substitutional N at the O site in amorphous InGaZnO<sub>4</sub>, O site with bonds of 1.85 Å to Ga, 2.05 Å to Zn, and 2.16 and 2.55 Å to In before substitution / HSE (remark: a learned potential made the glass; not checked against measurements, and a related check on crystals missed; the RPA puts such levels lower in energy; one site in one model) / (−/+) charge transition level below the CBM 0.83 eV